| formula | space group | case | theory | remark | result |
|---|---|---|---|---|---|
| OH-terminated amorphous SiO2 (4.1 OH nm⁻²) | - | trimethylaluminium adsorbed on a full inhibitor layer of bis(dimethylamino)dimethylsilane (bound by SiMe2(NMe2)2 + H* → SiC4H12N* + C2H7N; 2.1 per nm²), 1.45 nm² cell | transition-state theory on ωB97M-V//r2SCAN+rVV10 | not checked against measurements; one patch of a glass that a learned potential made; the slab has a lower form; with estimated vibrations | Arrhenius activation energy Ea,des for desorption of the intact molecule, T = 250 °C 1.26 eV; log10 of the rate coefficient for molecular desorption in s⁻¹ at 150 °C 3.8; log10 of the rate coefficient for molecular desorption in s⁻¹ at 250 °C 6.7; log10 of the rate coefficient for molecular desorption in s⁻¹ at 350 °C 8.6 |
| Au adatom on free-standing 1H-MoS2 monolayer with a θ = 21.8° 5-7 tilt GB featuring S-S bonds | - | - | HSE06+rVV10 on r2SCAN+rVV10 geometries | not checked against measurements; a trap on the path costs more to leave | trans-sheet penetration energy barrier measured from the as-landed position 0.62 eV |
| amorphous GeO2 | - | reaction Ge-O + H2O → Ge-OH + H-O of one molecule with one Ge-O bond, at one 1.75 Å bond picked as typical, with the attacked Ge bonded to 4 O, and the leaving O to 2 Ge at an angle of 122° to the bond, in the product | r2SCAN+rVV10 | a learned potential made the glass; the attacked bond doesn't fully break | Ge···O separation of the attacked centre and the leaving atom 2.05 Å; internuclear distance r between the attacked germanium and the oxygen of the attacking molecule 1.80 Å; distance between the attacking molecule's oxygen and the transferring hydrogen 2.67 Å; O(leaving)–H(transferred) distance 1.00 Å |
| CH3CH(C)NC(CH3)O* → CH3C(O)N* + CH3CHC* on Co(0001) | - | - | r2SCAN+rVV10//rev-vdW-DF2 | the same calculation in rev-vdW-DF2 missed its lab check | activation barrier relative to the adsorbed reactant 0.70 eV |
| MgO | Fm-3m | vacancy of Mg next to interstitial H, charge -1, atom: O with 1 H at 0.99 Å and 5 Mg at 2.16 to 2.23 Å, 1.0 Å from the defect | r²SCAN | - | O Bader charge q (ground state) -1.57 e; Δq_Bader(O) relative to the pristine bulk 0.10 e |
| reaction Ru(PhEt)(chd)* → Ru(cyclo[C(CHCH3)CHCHCHCHCH])(chd)* + H* on Ru(0001) precovered with 3.8 NH per nm² | - | 1.59 nm² cell, PhEt: ethylbenzene, chd: 1,3-cyclohexadiene | rev-vdW-DF2 | this method missed its lab check on clean surfaces' barriers | activation barrier relative to the adsorbed reactant 0.41 eV; transition-state energy relative to that on the clean surface, both referenced to the gas phase 0.76 eV |
| dissociative ionization of gaseous Ga(CF3)2 by electron impact to give Ga(CF3) + CF3⁺ + 2 e⁻ | - | - | B2GP-PLYP-D3(BJ)//ωB97X-D3(BJ) | not checked against measurements | 0 K thermochemical threshold energy 10.16 eV |
| the gas-phase oxidative addition RhCl(PF3)2 + SiH2Cl2 → Rh(SiH2Cl)Cl2(PF3)2 | - | - | ωB97M-V//ωB97X-D3(BJ) | this method missed its lab check on transition metals' reaction enthalpies; a species has a lower, rearranged form | H(products) − H(reactants) at 298 K -43.4 kJ/mol; ΔG of reaction at 100 °C and 1 bar 24.9 kJ/mol; ΔG of reaction at 200 °C and 1 bar 43.6 kJ/mol; ΔG of reaction at 300 °C and 1 bar 62.2 kJ/mol; ΔG of reaction at 400 °C and 1 bar 80.6 kJ/mol |
| α-AlF3(01-12) at its sixfold site | - | ligand transfer F* + Si(CH3)4 → CH3* + SiF(CH3)3, which hands CH3 to a top Al atom (originally bonded to 6 F), 1.92 nm² cell | rev-vdW-DF2//r2SCAN+rVV10 | r2SCAN+rVV10 missed its lab check on barriers; a lower path may exist | ΔE‡ relative to the adsorbed state 2.23 eV; saddle-point energy relative to the separated reactants 1.49 eV; reverse activation barrier relative to the adsorbed products 1.11 eV |
| gas-phase ion-pair formation e⁻ + MoCpCl(CO) → MoCl(CO)⁺ + Cp⁻ + e⁻ | - | - | PBE0-D3(BJ)//ωB97X-D3(BJ) | not checked against measurements | 0 K thermochemical threshold energy 10.06 eV |
| BH2OC(CH3)(CHC(CH3)(O)) on the (111) surface of platinum | - | - | rev-vdW-DF2 | - | longest C-C bond length in the adsorbate 1.52 Å |
| clean Mo(110) | - | reaction AlMe3 → C3H8Al* + H* (by C-H scission; AlMe3 = trimethylaluminium), 1.12 nm² cell | RPBE//r2SCAN+rVV10 | r2SCAN+rVV10 missed its lab check on barriers; a lower path may exist | ΔE‡ relative to the separated reactants 0.01 eV |